Computed values

gaseous SiH3(OAc), name: (acetato)silane / binary-encounter-Bethe (BEB) theory on Hartree-Fock orbitals with an ωB97M-V threshold (remark: not checked against measurements) / peak total electron-impact ionization cross section: 10.5 Å² / electron energy at the peak of the ionization cross section: 84 eV
gaseous MoOBr, name: bromooxomolybdenum / binary-encounter-Bethe (BEB) theory on Hartree-Fock orbitals with an ωB97M-V threshold (remark: not checked against measurements; Hartree-Fock's electronic state may differ from DFT's) / peak total electron-impact ionization cross section: 9.54 Å² / electron energy at the peak of the ionization cross section: 72 eV
gaseous RhMeF2, name: difluoro(methyl)rhodium / binary-encounter-Bethe (BEB) theory on Hartree-Fock orbitals with an ωB97M-V threshold (remark: not checked against measurements; Hartree-Fock's electronic state may differ from DFT's) / peak total electron-impact ionization cross section: 9.02 Å² / electron energy at the peak of the ionization cross section: 100 eV
gaseous RhCl2, name: rhodium dichloride / binary-encounter-Bethe (BEB) theory on Hartree-Fock orbitals with an ωB97M-V threshold (remark: not checked against measurements; Hartree-Fock's electronic state may differ from DFT's) / peak total electron-impact ionization cross section: 10.6 Å² / electron energy at the peak of the ionization cross section: 74 eV
gaseous BCl2Br, name: bromodichloroborane / binary-encounter-Bethe (BEB) theory on Hartree-Fock orbitals with an ωB97M-V threshold (remark: not checked against measurements) / peak total electron-impact ionization cross section: 11.2 Å² / electron energy at the peak of the ionization cross section: 70 eV
gaseous RuH2(CO)4, name: tetracarbonyldihydridoruthenium / binary-encounter-Bethe (BEB) theory on Hartree-Fock orbitals with an ωB97M-V threshold (remark: not checked against measurements; Hartree-Fock's electronic state may differ from DFT's) / peak total electron-impact ionization cross section: 15.3 Å² / electron energy at the peak of the ionization cross section: 93 eV
gaseous SnF2(OH)2, name: difluorodihydroxotin / binary-encounter-Bethe (BEB) theory on Hartree-Fock orbitals with an ωB97M-V threshold (remark: not checked against measurements) / peak total electron-impact ionization cross section: 8.08 Å² / electron energy at the peak of the ionization cross section: 103 eV
gaseous [AlF3]2, name: aluminium trifluoride dimer / binary-encounter-Bethe (BEB) theory on Hartree-Fock orbitals with an ωB97M-V threshold (remark: not checked against measurements; its ionization threshold is unsure) / peak total electron-impact ionization cross section: 9.11 Å² / electron energy at the peak of the ionization cross section: 121 eV
gaseous Rh(allyl)(CO)3, name: (allyl)tricarbonylrhodium / binary-encounter-Bethe (BEB) theory on Hartree-Fock orbitals with an ωB97M-V threshold (remark: not checked against measurements; Hartree-Fock's electronic state may differ from DFT's) / peak total electron-impact ionization cross section: 19.8 Å² / electron energy at the peak of the ionization cross section: 86 eV
gaseous TiF2Cl, name: chlorodifluorotitanium / binary-encounter-Bethe (BEB) theory on Hartree-Fock orbitals with an ωB97M-V threshold (remark: not checked against measurements; Hartree-Fock's electronic state may differ from DFT's; may be too high, from the shift of the highest orbital) / peak total electron-impact ionization cross section: 8.72 Å² / electron energy at the peak of the ionization cross section: 85 eV
gaseous HfBr(NMe2), name: bromo(dimethylamido)hafnium / binary-encounter-Bethe (BEB) theory on Hartree-Fock orbitals with an ωB97M-V threshold (remark: not checked against measurements; Hartree-Fock's electronic state may differ from DFT's; the spin-orbit correction may lower a closed shell slightly too much) / peak total electron-impact ionization cross section: 16.7 Å² / electron energy at the peak of the ionization cross section: 65 eV
gaseous IrCl(CO), name: carbonylchloroiridium / binary-encounter-Bethe (BEB) theory on Hartree-Fock orbitals with an ωB97M-V threshold (remark: not checked against measurements; Hartree-Fock's electronic state may differ from DFT's) / peak total electron-impact ionization cross section: 11.2 Å² / electron energy at the peak of the ionization cross section: 78 eV
gaseous Ge(OH)(OtBu), name: (tert-butoxo)(hydroxo)germanium / binary-encounter-Bethe (BEB) theory on Hartree-Fock orbitals with an ωB97M-V threshold (remark: not checked against measurements) / peak total electron-impact ionization cross section: 16.3 Å² / electron energy at the peak of the ionization cross section: 80 eV
gaseous Ru(CO)4(thf), name: tetracarbonyl(tetrahydrofuran)ruthenium / binary-encounter-Bethe (BEB) theory on Hartree-Fock orbitals with an ωB97M-V threshold (remark: not checked against measurements; Hartree-Fock's electronic state may differ from DFT's) / peak total electron-impact ionization cross section: 26.0 Å² / electron energy at the peak of the ionization cross section: 88 eV
gaseous SiH3(SMe), name: (methanethiolato)silane / binary-encounter-Bethe (BEB) theory on Hartree-Fock orbitals with an ωB97M-V threshold (remark: not checked against measurements) / peak total electron-impact ionization cross section: 10.9 Å² / electron energy at the peak of the ionization cross section: 64 eV
gaseous AuMe3, name: trimethylgold / binary-encounter-Bethe (BEB) theory on Hartree-Fock orbitals with an ωB97M-V threshold (remark: not checked against measurements; Hartree-Fock's electronic state may differ from DFT's) / peak total electron-impact ionization cross section: 14.7 Å² / electron energy at the peak of the ionization cross section: 76 eV
gaseous Ru(EtCp)Et(CO)2, name: dicarbonyl(ethyl)(ethylcyclopentadienyl)ruthenium / binary-encounter-Bethe (BEB) theory on Hartree-Fock orbitals with an ωB97M-V threshold (remark: not checked against measurements; Hartree-Fock's electronic state may differ from DFT's) / peak total electron-impact ionization cross section: 30.7 Å² / electron energy at the peak of the ionization cross section: 80 eV
gaseous MoO(OMe), name: methoxooxomolybdenum / binary-encounter-Bethe (BEB) theory on Hartree-Fock orbitals with an ωB97M-V threshold (remark: not checked against measurements; Hartree-Fock's electronic state may differ from DFT's) / peak total electron-impact ionization cross section: 10.0 Å² / electron energy at the peak of the ionization cross section: 84 eV
gaseous BHFCl, name: chlorofluoroborane / binary-encounter-Bethe (BEB) theory on Hartree-Fock orbitals with an ωB97M-V threshold (remark: not checked against measurements) / peak total electron-impact ionization cross section: 5.72 Å² / electron energy at the peak of the ionization cross section: 84 eV
gaseous MoO(Me-amd)2, name: bis(N,N'-dimethylacetamidinato)oxomolybdenum / binary-encounter-Bethe (BEB) theory on Hartree-Fock orbitals with an ωB97M-V threshold (remark: not checked against measurements; Hartree-Fock's electronic state may differ from DFT's) / peak total electron-impact ionization cross section: 34.1 Å² / electron energy at the peak of the ionization cross section: 79 eV
gaseous Nb(NEt2), name: (diethylamido)niobium / binary-encounter-Bethe (BEB) theory on Hartree-Fock orbitals with an ωB97M-V threshold (remark: not checked against measurements; Hartree-Fock's electronic state may differ from DFT's) / peak total electron-impact ionization cross section: 19.3 Å² / electron energy at the peak of the ionization cross section: 68 eV
gaseous TiH2Cl2, name: dichlorodihydridotitanium / binary-encounter-Bethe (BEB) theory on Hartree-Fock orbitals with an ωB97M-V threshold (remark: not checked against measurements; Hartree-Fock's electronic state may differ from DFT's) / peak total electron-impact ionization cross section: 9.99 Å² / electron energy at the peak of the ionization cross section: 72 eV
gaseous Al(OH)3, name: trihydroxoaluminium / binary-encounter-Bethe (BEB) theory on Hartree-Fock orbitals with an ωB97M-V threshold (remark: not checked against measurements) / peak total electron-impact ionization cross section: 7.74 Å² / electron energy at the peak of the ionization cross section: 90 eV
gaseous ZrCl(NH2)2, name: diamidochlorozirconium / binary-encounter-Bethe (BEB) theory on Hartree-Fock orbitals with an ωB97M-V threshold (remark: not checked against measurements; Hartree-Fock's electronic state may differ from DFT's) / peak total electron-impact ionization cross section: 13.0 Å² / electron energy at the peak of the ionization cross section: 72 eV